{"compound": "gaseous Si(OMe)3(Me-amd)", "system": "name: (N,N'-dimethylacetamidinato)trimethoxysilane", "method": "binary-encounter-Bethe (BEB) theory on G0W0 levels//ωB97X-D3(BJ)", "remark": "this method missed its lab check", "peak total electron-impact ionization cross section [Å²]": 33.2}
{"compound": "monoclinic β polymorph of Ga₂O₃ (C2/m) with Ga-site P doping (site fraction 8.33%, dopant density 3.2×10²¹/cm³)", "system": "charge-neutral periodic doping, site bonded to 4 oxygen atoms, cell fixed to the undoped r2SCAN lattice, dopant site symmetry m, no spin-orbit interaction", "method": "TASK on r2SCAN geometries", "remark": "not checked against measurements; another form is close in energy, and other methods may prefer it; one dopant per cell can't show mixed charge states", "number of free carriers per dopant in the host's bands": 0.00}
{"compound": "monoclinic zirconia", "system": "Al_Zr–Hf_Zr pair, q = -1", "method": "r²SCAN", "remark": "such values missed their lab check", "initial-state O 1s binding-energy shift from the perfect crystal (one atom 3.0 Å from the defect's centre) [eV]": -0.12, "initial-state O 1s binding-energy shift from the perfect crystal (one atom 3.1 Å from the defect's centre) [eV]": -0.47, "initial-state O 1s binding-energy shift from the perfect crystal (one atom 3.3 Å from the defect's centre, the lower in value of 2 sorts there) [eV]": -0.45, "initial-state O 1s binding-energy shift from the perfect crystal (one atom 3.3 Å from the defect's centre, the higher in value of 2 sorts there) [eV]": -0.14, "initial-state O 1s binding-energy shift from the perfect crystal (one atom 3.7 Å from the defect's centre) [eV]": -0.17, "initial-state O 1s binding-energy shift from the perfect crystal (one atom 4.3 Å from the defect's centre) [eV]": -0.78}
{"compound": "otherwise clean Si0.75Ge0.25(001)-2×1", "system": "band of the Si-H stretch of SiH bonded to three Si (one mode per cell) at the reacting site before the step H* + H* → H2(g) (at the two atoms of one dimer (Si-H and Si-H)), supercell cross-section 2.4 nm²", "method": "GGA-PBEsol", "harmonic wavenumber [cm-1]": 2103}
{"compound": "hydroxylated bixbyite Y₂O₃(111), OH_br density = 3.1 nm⁻² (br = bridging)", "system": "reaction O-H* + InMe3 → O-InMe2* + CH4 (first ligand exchange), periodic surface cell, 1.94 nm²", "method": "rev-vdW-DF2//r2SCAN+rVV10", "remark": "r2SCAN+rVV10 missed its lab check on barriers", "activation barrier (from the adsorbed state) [eV]": 1.11, "transition-state energy (relative to the separated reactants) [eV]": -0.46, "reverse barrier (from the adsorbed products) [eV]": 1.20}
{"compound": "diffusion of the interstitial H along the Σ5 (210)[001] symmetric tilt grain boundary in diamond-cubic Si", "system": "in the 0 charge state", "method": "DD-PBE0", "remark": "not checked against measurements; its electronic state is unsure", "segregation energy from the same defect in bulk Si (negative if bound) [eV]": -0.37}
{"compound": "the reaction SiH3Cl* → SiH2Cl* + H* on Si-terminated TaSi2(10-12) precovered with 7.9 Br per nm²", "system": "1.53 nm² cell", "method": "harmonic transition-state theory on optB88-vdW//rev-vdW-DF2", "remark": "the same calculation in rev-vdW-DF2 missed its lab check on clean surfaces' barriers; the surface itself rearranges; an adsorbed state may be short-lived; the layer has a lower arrangement that the search missed; may include a further rebuilding of the surface", "log10 of the forward rate constant in s⁻¹ (200 °C)": -2.8, "log10 of the forward rate constant in s⁻¹ (300 °C)": -0.5, "log10 of the forward rate constant in s⁻¹ (400 °C)": 1.2}
{"compound": "non-crystalline Ta₂O₅", "system": "one triplet O2 molecule, at one cell's bottleneck, in a ring of 6 Ta and 6 O atoms, centred 1.67 Å from the nearest atom of the undisturbed glass, closest contact O to O 2.32 Å, at the transition state", "method": "r2SCAN+rVV10", "remark": "a learned potential made the glass; bonds of the glass change; the search can miss sites where the gas takes an electron or reacts", "harmonic wavenumber of the guest with the glass held still (highest mode) [cm-1]": 1450, "harmonic wavenumber of the guest with the glass held still (2nd highest mode) [cm-1]": 350, "harmonic wavenumber of the guest with the glass held still (3rd highest mode) [cm-1]": 280, "harmonic wavenumber of the guest with the glass held still (4th highest mode) [cm-1]": 260, "harmonic wavenumber of the guest with the glass held still (5th highest mode) [cm-1]": 220}
{"compound": "Hf₀.₇₅Zr₀.₂₅O₂:Ti (Pca2₁, Ti on 3.12% of cation sites)", "system": "fully relaxed, single Hf₂₃Zr₈TiO₆₄ SQS", "method": "r2SCAN+rVV10", "remark": "not checked against measurements", "Hill bulk modulus [GPa]": 217, "Hill shear modulus [GPa]": 117}
{"compound": "the reaction SiH3N(C(CH3)(NCH(CH3)2))(CH(CH3)2)* → SiH2N(C(CH3)(NCH(CH3)2))(CH(CH3)2)* + H* on Cu(111)", "method": "rev-vdW-DF2", "Si-H distance in the transition state (breaking bond) [Å]": 1.93, "magnitude of the transition state's imaginary frequency (rigid slab) [cm-1]": 555, "net Bader charge on the adsorbate in the transition state [e]": -0.13, "zero-point correction to the forward barrier [eV]": -0.07}
{"compound": "substitutional In–V_Ni pair diffusion along the Σ3 (111)[11̄0] symmetric tilt grain boundary in CsCl-type NiAl", "method": "RPBE", "remark": "not checked against measurements", "segregation energy from the same defect in bulk NiAl (negative if bound) [eV]": -1.66}
{"compound": "gaseous diethylamine (HNEt2)", "system": "C atom (bonded to 3 H and C; one of 2 alike), free molecule", "method": "all-electron r2SCAN ΔSCF on r2SCAN+rVV10 geometries", "core-level C 1s binding-energy shift (relative to C bonded to 4 H in gaseous CH4) [eV]": -0.30}
{"compound": "H2 adsorbed on bare Ni(111)", "system": "coverage 1.20 per nm², intact", "method": "vdW-DF2", "remark": "partly dissociated, with a bond stretched by over 18%; at best metastable, as a reacted form is lower in r2SCAN+rVV10", "shortest bond from adsorbate H to surface Ni [Å]": 1.76}
{"compound": "clean monoclinic WO₃(001) surface", "system": "band of the W-O stretch of O bonded to Mo and W (mixed with the Mo-O stretch of O bonded to Mo and W; Mo-Cl stretch of Cl bonded to Mo; one mode per cell) at the reacting site after the step MoO2Cl2 → MoO2Cl* + Cl*, supercell cross-section 1.1 nm²", "method": "rev-vdW-DF2", "remark": "not checked against measurements; the product may have lower forms; less sure, as it couples to atoms that were held", "infrared intensity (per cell, field normal to the surface) [km/mol]": 28}
{"compound": "reaction (Cp)* → cyclo[CCHCHCHCH]* + H* on Si-terminated hexagonal MoSi2(10-11)", "method": "harmonic transition-state theory on optB88-vdW//rev-vdW-DF2", "remark": "the same calculation in rev-vdW-DF2 missed its lab check on barriers", "log10 of the forward rate constant in s⁻¹ (200 °C)": -0.3, "log10 of the forward rate constant in s⁻¹ (300 °C)": 1.9, "log10 of the forward rate constant in s⁻¹ (400 °C)": 3.5, "log10 of the backward rate constant in s⁻¹ (300 °C, per site at unit coverages)": -3.3}
{"compound": "amorphous indium-gallium oxide (2:1 In:Ga)", "system": "O atom (bonded to 3 In and 1 Ga at 1.97 to 2.31 Å), sample 5, generated by quenching, no defect introduced", "method": "r²SCAN", "remark": "such values missed their lab check; a learned potential made the glass", "quadrupole coupling C_Q of ¹⁷O [MHz]": 3.67, "field-gradient asymmetry η": 0.36}